RPBE predicts that hexagonal Ba (elemental barium) in P63/mmc, no. 194 has a DOS near EF (about ±0.2 eV) of 1.703 states/eV per atom.